Simulation summary

compound  symmetry  case  method  work function [eV]
GaRu3Sc4  #166  (10-10) face, 5.2 Å film  HSEsol  3.56
full-Heusler SnPd2Y  -  (110) face, 9.5 Å film  WC  3.23